Calculated properties

Compound & System & Functional & Remark & Initial-state In 1s core-level shift (CLS) from the mean In binding energy in the defect-free film [eV] & In 1s binding energy shift in the initial-state approximation, relative to the same atom without the defect [eV] \\
\hline
a-In–Ga–Zn–O with cation ratio In:Ga:Zn = 4:1:1 & In atom (bonded to 6 O; to 5 O without the defect; 2.60 Å from the defect) at interstitial H (charge -1; as a hydroxyl; nearest metals Zn at 2.3 Å, In at 2.5 Å, In at 2.6 Å, In at 2.6 Å and In at 2.8 Å) & r2SCAN & not checked against measurements; a learned potential made the glass; it may ionize in a larger cell; metals trap two of the electrons, and in HSE06 such forms are almost never as stable as charge +1; without the cell's charged background, about 0.2 eV higher per unit of positive charge; with the core hole its sign may differ & 0.23 & 0.36 \\
non-crystalline InGaZnO4 formed by cooling at 270 kelvin per picosecond & In atom (neighbours O at 2.07, 2.12, 2.16 and 2.28 Å; H at 1.92 Å; nearest metal Ga at 3.11 Å; 1.92 Å from the defect) at an O vacancy holding one H (charge +1; as H on metal; the missing O was bonded to 2 In and 2 Zn; nearest metals In at 1.9 Å, In at 2.4 Å, Zn at 2.8 Å, Zn at 2.8 Å and Zn at 3.0 Å) & r2SCAN & not checked against measurements; a learned potential made the glass; without the cell's charged background, about 0.2 eV higher per unit of positive charge; with the core hole its sign may differ & 0.61 & 0.58 \\
a-In–Ga–Zn–O with cation ratio In:Ga:Zn = 2:1:1 & In atom (bonded to 4 O; 3.50 Å from the defect) at interstitial H (charge -1; as H on metal; nearest metals In at 1.9 Å, In at 1.9 Å, In at 2.9 Å, Zn at 3.3 Å and Ga at 3.4 Å) & r2SCAN & not checked against measurements; a learned potential made the glass; usually not the lowest form at this charge; without the cell's charged background, about 0.2 eV higher per unit of positive charge; with the core hole its sign may differ & 0.27 & 0.06 \\
a-In–Ga–Zn–O with cation ratio In:Ga:Zn = 5:1:3 & In atom (bonded to 5 O; to 6 O without the defect; 3.76 Å from the defect) at an O vacancy (charge +2; the missing O was bonded to 1 Ga and 2 Zn; nearest metals Zn at 2.4 Å, Ga at 2.5 Å, Zn at 2.7 Å, Zn at 3.0 Å and Zn at 3.4 Å) & r2SCAN & not checked against measurements; a learned potential made the glass; includes a lasting rearrangement of the glass; without the cell's charged background, about 0.2 eV higher per unit of positive charge; with the core hole its sign may differ & -0.13 & -0.05 \\
a-In–Ga–Zn–O with cation ratio In:Ga:Zn = 2:1:3 & In atom (bonded to 6 O; 3.57 Å from the defect) at an O vacancy holding one H (charge +1; as H on metal; the missing O was bonded to 2 In and 1 Zn; nearest metals Zn at 1.8 Å, In at 2.0 Å, In at 2.3 Å, In at 3.3 Å and Zn at 3.5 Å) & r2SCAN & not checked against measurements; a learned potential made the glass; without the cell's charged background, about 0.2 eV higher per unit of positive charge; with the core hole its sign may differ & 0.12 & 0.02 \\
a-InZnO (In:Zn = 5:1) & In atom (bonded to 5 O; 2.15 Å from the defect) at an O vacancy (charge +2; the missing O was bonded to 4 In; nearest metals In at 2.1 Å, In at 2.2 Å, In at 2.3 Å, In at 2.3 Å and In at 3.4 Å) & r2SCAN & not checked against measurements; a learned potential made the glass; includes a lasting rearrangement of the glass; without the cell's charged background, about 0.2 eV higher per unit of positive charge; with the core hole its sign may differ & 0.22 & 0.16 \\
a-In–Ga–Zn–O with cation ratio In:Ga:Zn = 4:2:3 & In atom (bonded to 5 O; 2.52 Å from the defect) at an O vacancy holding two H (charge +2; as one H on metal and a hydroxyl; the missing O was bonded to 1 In, 1 Ga and 2 Zn; nearest metals Ga at 1.8 Å, Zn at 2.1 Å, In at 2.5 Å, Zn at 2.9 Å and Zn at 3.5 Å) & r2SCAN & not checked against measurements; a learned potential made the glass; without the cell's charged background, about 0.2 eV higher per unit of positive charge; with the core hole its sign may differ & 0.51 & 0.37 \\